[RPBE] Σ3 [1-10](112) symmetric tilt grain boundary in NiAl of CsCl type, doped with H on an interstitial site, one segregated atom for every 0.80 nm² of boundary (remark: not checked against measurements): Rice-Wang change in work of separation per solute atom, solute at its most stable site on either fracture surface (negative if embrittling) = -0.93 eV
[HSE06] monoclinic indium gallium zinc oxide (InGaZnO4) (P2/m, monoclinic), zinc divacancy (V_Zn–V_Zn), no cation disorder, lowest-energy defect geometry at each charge (remark: the supercell may bias an open shell's anisotropy; not checked against measurements): linear strain dependence of the formation energy under in-plane biaxial tension on (001), defect charge -1, Fermi level pinned at the valence band edge = -195 meV/%, slope of defect formation energy vs. tensile strain, uniaxial stress along [100], charge -1, Fermi level at the valence band edge = -65 meV/%
[transition-state theory on r2SCAN+rVV10] amorphous SiO2 with 4.1 OH/nm², reaction O-[C6H15Si]* + HfCp(NMe2)3 → O-Hf(C5H5)(NMe2)2* + [C6H15Si]NMe2 (HfCp(NMe2)3 = (cyclopentadienyl)tris(dimethylamido)hafnium) at a full inhibitor layer of butyl(dimethylamino)dimethylsilane (bound by SiMe2(nBu)(NMe2) + H* → SiC6H15* + C2H7N; 2.1 per nm²), 1.45 nm² surface unit cell, gas-phase pressure of 10 Pa (remark: not checked against measurements; a higher saddle may lie on the way; a spectator ligand has slipped on or left its metal; from a constrained structure, not a true saddle; one patch of a glass that a learned potential made; the separated products may be too high; the slab has a lower form; with estimated vibrations): log10 of the net turnover frequency in s⁻¹ at 150 °C, neglecting competing reactions = -32.2, log10 of the net turnover frequency in s⁻¹ at 250 °C, neglecting competing reactions = -26.9, log10 of the net turnover frequency in s⁻¹ at 350 °C, neglecting competing reactions = -23.3
[transition-state theory on HSE06-D3(BJ)//r2SCAN+rVV10] hydroxylated monoclinic HfO2(-111), with 2.3 terminal OH and 2.3 bridging OH per nm², reaction OH* + aniline → NHPh* + H2O, 1.31 nm² cell, gas at 10 Pa (remark: r2SCAN+rVV10 missed its lab check on sticking probabilities; a lower path may exist; an unconfirmed saddle; with estimated vibrations): Arrhenius activation energy of the surface reaction starting from the adsorbed state at 250 °C = 1.20 eV, base-10 logarithm of the unimolecular rate constant from the adsorbed state in s⁻¹ at 250 °C = 2.2, decadic logarithm of the reverse reaction rate constant, k in s⁻¹, at 250 °C = 8.8, log10 of the reactive sticking coefficient at 250 °C = -1.7
[r2SCAN] the (10-11)[1-210] symmetric tilt grain boundary in AlB2-type TiB2: min. B-B interatomic distance, d_min = 1.73 Å, min. B-Ti interatomic distance, d_min = 2.30 Å, min. Ti-Ti interatomic distance, d_min = 2.71 Å
[harmonic transition-state theory on optB88-vdW//rev-vdW-DF2] SiBrCl2(a) → SiCl2(a) + Br(a) on the Si-terminated (112) face of the tetragonal polymorph of MoSi2 (remark: the same calculation in rev-vdW-DF2 missed its lab check on barriers): log10(k_f/s⁻¹) at 200 °C = 9.5, log10(k_f/s⁻¹) at 300 °C = 10.0, log10(k_f/s⁻¹) at 400 °C = 10.4, 300 °C reverse rate constant per site at unit coverages, log10(k/s⁻¹) = 7.2
[LAK + Boltzmann transport with a constant relaxation time] hexagonal SrNi2Al9 (P6/mmm, hexagonal), r2SCAN lattice parameters and atomic positions (remark: the same calculation in r2SCAN missed its lab check on Hall coefficients for a constant mean free path; the mean Hall coefficient's sign depends on the scattering that is assumed): ordinary Hall effect (OHE) coefficient in a weak a-axis magnetic field at 295 K (negative for electrons) = 5.34 ×10⁻¹⁰ m³/C, ordinary weak-field Hall coefficient at 295 K with the field along the c axis (negative for electron-like carriers) = 0.836 ×10⁻¹⁰ m³/C, orientationally averaged weak-field ordinary Hall coefficient at 295 K = 3.84 ×10⁻¹⁰ m³/C
[r2SCAN] HfZrO4 (Pc), Y on Hf's site next to a vacancy of O, polar orthorhombic phase, Hf and Zr in alternate (001) planes, charge +1, on the O site with 2 Hf at 2.04 to 2.13 Å and 1 Zr at 2.17 Å: q_Bader(O) for one atom 2.2 Å from the defect center = -1.36 e, q_Bader(O) for one atom 2.4 Å from the defect center = -1.36 e, 2-atom average of the O net atomic charge (Bader) at 2.5 Å from the defect center = -1.34 e, q_Bader(O) for one atom 2.7 Å from the defect center = -1.34 e, q_Bader(O) for one atom 2.9 Å from the defect center = -1.36 e, q_Bader(O) for one atom 3.0 Å from the defect center = -1.33 e
[HSE06 (partly with r2SCAN force constants) + T-matrix and Boltzmann transport] cubic boron nitride (BN) (F-43m, cubic), interstitial iron, [defect] = 1×10²⁰ cm⁻³, q = +2, ignoring scattering from mobile carriers (remark: the same calculation in r2SCAN missed its lab check on dopants that give free carriers; the defect's scattering is probably a little low; from a small supercell, whose images affect the defect strongly; rough, as a distortion around the defect is nearly unstable): 200 K lattice thermal conductivity = 226 W/(m K), 400 K lattice thermal conductivity = 206 W/(m K), 600 K lattice thermal conductivity = 197 W/(m K)
[scalar-relativistic PBE0] an isolated pair of neutral Mo and Re atoms, lowest electronic state found, head-on collision, by centre-of-mass energy (remark: not checked against measurements; lacks spin-orbit coupling, which matters here): closest-approach distance at 1 eV = 1.709 Å, closest-approach distance at 3 eV = 1.647 Å, closest-approach distance at 10 eV = 1.524 Å, closest-approach distance at 30 eV = 1.365 Å, closest-approach distance at 100 eV = 1.151 Å
[r2SCAN] Mg at the Σ9 (111)/(-1-15)[1-10] asymmetric tilt grain boundary in fcc Cu, substituting on the most compressed Cu site, one solute atom per 1.00 nm² (remark: this method missed its lab check): segregation energy from substitutional solution in bulk copper (negative when the solute is bound) = 0.27 eV
[HSE06-D3(BJ)//r2SCAN+rVV10] amorphous Si3N4 with 4.3 NH2 and 4.3 NH per nm², reaction [C11H19O2]* + HfCl4 → Cl* + [C11H19O2]HfCl3 at a full inhibitor layer of 2,2,6,6-tetramethyl-3,5-heptanedione (enol) (bound by Hthd + NH2* → C11H19O2* + NH3; 1.7 per nm²), less one molecule per cell,, 1.16 nm² cell (remark: not checked against measurements; its edge-sharing tetrahedra may be unusually reactive; one patch of a glass that a learned potential made; the reference layer relaxed to a lower form; the slab has a lower form): saddle-point energy relative to the isolated reactants = 0.49 eV, activation barrier from the adsorbed state = 2.71 eV, reaction energy with the products still adsorbed, referenced to the separated reactants = -1.64 eV, reaction energy to the fully separated products, referenced to the separated reactants = -0.43 eV
[r2SCAN ΔSCF on r2SCAN+rVV10 geometries] bare hexagonal La2O3(0001) surface, surface O atom (bonded to 4 La; 1.0 Å below the adsorbate-free surface's top heavy atom) beside the adsorbed product of the step SiMe3(NMe2) → SiMe3* + NMe2*, at a coverage of 0.83/nm² (remark: its lab check passed, but had no case like this; the substrate's O line converged slowly; the product may have lower forms): ΔBE_initial(O 1s) vs. substrate peak = -0.32 eV
[PBEsol (partly with r2SCAN force constants) + T-matrix and Boltzmann transport] beta-Ga2O3 (C2/m), Co on Ga's site, octahedral Ga site, neutral, 1e20 defects/cm³, axes b < c < a (remark: the same calculation in r2SCAN missed its lab check): lattice contribution to the thermal conductivity parallel to a at 300 K = 12.3 W/(m K), κ_L along b at 300 K = 20.4 W/(m K), κ_lat normal to the ab plane at 300 K = 16.1 W/(m K)
[transition-state theory on CCSD(T)//PBE0-D3(BJ)] gas-phase reaction AsH2(NiPr2) → AsH + HNiPr2 (remark: not checked against measurements; the products need a change of spin): log10 of the high-pressure-limit unimolecular rate constant k∞ in s⁻¹ at 200 °C = -5.4, log10 of the high-pressure-limit unimolecular rate constant k∞ in s⁻¹ at 300 °C = -2.1, log10 of the high-pressure-limit unimolecular rate constant k∞ in s⁻¹ at 400 °C = 0.2
[r2SCAN+rVV10] layered hexagonal (held flat) AlN, clamped to the wurtzite phase's (0001) plane at +1% biaxial strain (remark: not checked against measurements): a-axis lattice constant = 3.135 Å, cell length c = 4.338 Å